Crystal & Space group & System & Theory & Remark & Result \\
\hline
one Ni atom on substrate-free monolayer 1H-MoTe2 with an isolated O_Te point defect in the top Te sublayer & - & - & RPBE on r2SCAN+rVV10 geometries & the same calculation in r2SCAN+rVV10 missed its lab check & binding energy (at its deepest site, against the free atom, positive if bound) 2.58 eV; energy relative to the free atom (at the transition state for passing through) -1.80 eV \\
single Mg adatom on a free-standing h-BN monolayer containing a single N vacancy & - & - & rev-vdW-DF2 on r2SCAN+rVV10 geometries & the same calculation in r2SCAN+rVV10 missed its lab check & binding energy (at its deepest site, against the free atom, positive if bound) 0.55 eV; energy relative to the free atom (at the transition state for passing through) 2.85 eV; energy relative to an adatom on the pristine sheet (at its deepest site) -0.40 eV; energy relative to an adatom on the pristine sheet (at the transition state for passing through) 3.00 eV \\
one W atom on free-standing graphene with a divacancy whose 4 rim atoms each carry one H & - & - & HSE06+rVV10 on r2SCAN+rVV10 geometries & the same calculation in r2SCAN+rVV10 missed its lab check; a lower state that displaces an atom of the sheet isn't counted & binding energy (at its deepest site, against the free atom, positive if bound) 0.82 eV; energy relative to an adatom on the pristine sheet (at its deepest site) -0.27 eV \\
one Al atom on a free-standing h-BN sheet, one layer thick, with a 21.8° grain boundary built from 5-7 dislocation cores with N-N bonds & - & - & HSE06+rVV10 on r2SCAN+rVV10 geometries & the same calculation in r2SCAN+rVV10 missed its lab check & binding energy (at its deepest site, against the free atom, positive if bound) 2.21 eV; energy relative to an adatom on the pristine sheet (at its deepest site) -1.89 eV \\
Rh & Fm-3m, No. 225 & Al_Rh-O_i pair, supercell of 108 sites, d_pair = 1.76 Å, no host neighbors in common, CN(O–Rh) = 3 & RPBE on rescaled r2SCAN geometries & not checked against measurements; the interaction reaches far, so further shells and periodic images may matter & binding energy (positive if they attract) 0.799 eV \\
Ru & P63/mmc & H-H pair (interstitial H), 96-site supercell & DFT-r2SCAN & not checked against measurements & binding energy (of the most stable configuration found, positive if they attract) 0.006 eV \\
single Sb adatom on freestanding 1H-MoS2 monolayer with a vertical O_S + O_S substitutional pair & - & - & RPBE on r2SCAN+rVV10 geometries & the same calculation in r2SCAN+rVV10 missed its lab check & binding energy (at its deepest site, against the free atom, positive if bound) -0.11 eV; energy relative to an adatom on the pristine sheet (at its deepest site) -0.09 eV \\
one Zn atom on suspended single-layer 1H-WSe2 containing one W vacancy & - & - & HSE06+rVV10 on r2SCAN+rVV10 geometries & the same calculation in r2SCAN+rVV10 missed its lab check & binding energy (at its deepest site, against the free atom, positive if bound) 3.49 eV; energy relative to an adatom on the pristine sheet (at its deepest site) -3.28 eV \\
one Re atom on free-standing monolayer 1H-WS2 with one W vacancy & - & - & rev-vdW-DF2 on r2SCAN+rVV10 geometries & the same calculation in r2SCAN+rVV10 missed its lab check; a second code binds it more weakly & binding energy (at its deepest site, against the free atom, positive if bound) 12.65 eV \\
Fe/1H-MoTe2 monolayer with one upper-face Te monovacancy (one Fe atom, no substrate) & - & - & RPBE on r2SCAN+rVV10 geometries & the same calculation in r2SCAN+rVV10 missed its lab check & binding energy (at its deepest site, against the free atom, positive if bound) 3.50 eV; energy relative to the free atom (at the transition state for passing through) -0.76 eV; energy relative to an adatom on the pristine sheet (at its deepest site) -2.52 eV; energy relative to an adatom on the pristine sheet (at the transition state for passing through) 0.22 eV \\
one Au atom on a perfect GaSe monolayer without a substrate & - & - & RPBE on r2SCAN+rVV10 geometries & the same calculation in r2SCAN+rVV10 missed its lab check & binding energy (at its deepest site, against the free atom, positive if bound) 0.82 eV \\
one V atom on suspended single-layer 1H-MoSe2 with two vertically aligned Se vacancies, one per face & - & - & r2SCAN+rVV10 & this method missed its lab check & binding energy (at its deepest site, against the free atom, positive if bound) 3.74 eV; energy relative to the free atom (at the transition state for passing through) -2.20 eV; energy relative to bulk V (at its deepest site) 1.17 eV; energy relative to bulk V (at the transition state for passing through) 2.72 eV; energy relative to an adatom on the pristine sheet (at its deepest site) -1.77 eV; energy relative to an adatom on the pristine sheet (at the transition state for passing through) -0.22 eV \\
single Zr adatom on a free-standing pristine 1H-MoSe2 monolayer & - & - & RPBE on r2SCAN+rVV10 geometries & the same calculation in r2SCAN+rVV10 missed its lab check; a lower state that displaces an atom of the sheet isn't counted & binding energy (at its deepest site, against the free atom, positive if bound) 2.28 eV \\
Cu single atom on defective free-standing 1H-WSe2 monolayer with a seven-atom vacancy (1 W + its 6 Se neighbours) & - & - & rev-vdW-DF2 on r2SCAN+rVV10 geometries & the same calculation in r2SCAN+rVV10 missed its lab check; the empty opening is metastable & binding energy (at its deepest site, against the free atom, positive if bound) 4.16 eV; energy relative to an adatom on the pristine sheet (at its deepest site) -3.17 eV \\
one Pt atom on free-standing monolayer 1H-MoSe2 with two Se vacancies, one in each face and as close as they can be & - & - & HSE06+rVV10 on r2SCAN+rVV10 geometries & the same calculation in r2SCAN+rVV10 missed its lab check & binding energy (at its deepest site, against the free atom, positive if bound) 5.36 eV; energy relative to an adatom on the pristine sheet (at its deepest site) -2.52 eV \\
one Mo atom on free-standing monolayer 1H-MoS2 with a vacancy of one Mo and three of its S neighbours (cut from the upper face) & - & - & r2SCAN+rVV10 & this method missed its lab check & binding energy (at its deepest site, against the free atom, positive if bound) 7.01 eV; energy relative to bulk Mo (at its deepest site) -1.02 eV; energy relative to an adatom on the pristine sheet (at its deepest site) -5.83 eV \\